Computed values

At the r2SCAN on HSE06 geometries level, the (Ge_Al + Si_Al) complex in wurtzite aluminium nitride (No. 186) (charge +1, spin 1/2, about Cs symmetry, nucleus: N with 3 Al at 1.90 to 1.91 Å and 1 Ge at 1.93 Å, 1.93 Å from the atom with the most spin, mean of 2 alike) (remark: this charge is never the stable one) shows a ¹⁴N quadrupole coupling constant e²qQ/h of 1.73 MHz and a spin-up minus spin-down electron count in the atom's Voronoi cell of 0.058 electrons.